1. TiSi (space group Pnma), free-standing 0.82 nm diameter [001] nanowire, 18 atoms per repeat, as Ti9Si9, 300 K, current along the wire: r2SCAN (remark: not checked against measurements; magnetic here, unlike the bulk, perhaps spuriously; another spin state competes; another spin state is nearly tied, and may conduct very differently; very sensitive to the Fermi level; a lower magnetic state may have been missed) ballistic conductance (Fermi level shifted by -0.2 eV) 1.83 G₀, ballistic conductance (Fermi level shifted by -0.1 eV) 2.42 G₀, ballistic conductance (Fermi level shifted by +0.2 eV) 2.36 G₀